Computed values

C26H31NO4 in P1 by r2SCAN+rVV10 -> hole mass along the a-axis 25 m_0
ZnAu2F8 (zinc gold fluoride) in No. 14 by DFT (r2SCAN) -> m_h* (∥ b) 2.1 m_0, m_h* (31° from c) 9.0 m_0
Ca3Ga2N4 in C2/c by DFT (r2SCAN) -> m_h* (4° from c) 0.39 m_0, m_h at 4° to the (100) plane normal 1.6 m_0, m_h* (∥ b) 1.9 m_0
AuCl (gold chloride) in No. 141 by r2SCAN+rVV10 -> effective hole mass parallel to the ab plane 2.0 m_0, c-axis hole mass m_h,c 0.23 m_0
TlBi2NiO6 in R3 by r2SCAN+U -> effective hole mass parallel to the ab plane 3.9 m_0, c-axis hole mass m_h,c 9.4 m_0
RbBrF2 in No. 194 by DFT (r2SCAN) -> effective hole mass parallel to the ab plane 5.3 m_0, c-axis hole mass m_h,c 6.9 m_0
Cu2ZnGeSe2S2 in No. 31 by DFT (r2SCAN) -> hole mass along the a-axis 0.30 m_0, c-axis hole mass m_h,c 1.6 m_0, m_h* (∥ b) 1.8 m_0
CsB9H14 in No. 2 by DFT (r2SCAN) -> effective hole mass along a direction 9° from the a axis 4.7 m_0, hole effective mass at 11° from [01−1] 20 m_0
C8H16Cl2O4Pu in P-1 by r2SCAN+rVV10 -> m_h* (15° from c) 11 m_0, m_h at 25° to the (100) plane normal 26 m_0
MgFe3O(PO4)3 in No. 11 by r2SCAN+U -> m_h* (∥ b) 1.0 m_0, hole mass along the a-axis 5.8 m_0
Ba2Ag2TeSe2 in No. 12 by r2SCAN+rVV10 -> m_h* (∥ b) 0.29 m_0, hole mass along the a-axis 0.65 m_0, effective mass of holes along c* 20 m_0
YAgTe2O8 in No. 82 by DFT (r2SCAN) -> effective hole mass parallel to the ab plane 3.4 m_0, c-axis hole mass m_h,c 19 m_0
Na3In3OsO8 (sodium indium osmium oxide) in No. 166 by DFT (r2SCAN) -> effective hole mass parallel to the ab plane 2.9 m_0
Rb3Co2F9 in C2 by r2SCAN+U -> hole mass along the a-axis 29 m_0
KAg2YCl6 in R3 by r2SCAN+rVV10 -> effective hole mass parallel to the ab plane 2.1 m_0, c-axis hole mass m_h,c 1.4 m_0
SnTaV3O12 in R3c by DFT (r2SCAN) -> effective hole mass parallel to the ab plane 4.6 m_0, c-axis hole mass m_h,c 4.2 m_0